LiZrGa2 [P4/mmm] / r2SCAN+rVV10 / energy of formation -0.53 eV/atom
KBaBN2 [Cmcm] / DFT-PBE / volume 19.3 Å³/atom
Cd in Cu at 490 °C and −0.8 GPa / DFT-PBEsol (remark: positive pressure is hydrostatic tension) / solute-vacancy binding energy 0.199 eV / exchange barrier 0.451 eV / solute's relaxation volume 7.89 Å³
WSeBr [No. 216] / DFT-r2SCAN / energy of formation -0.52 eV/atom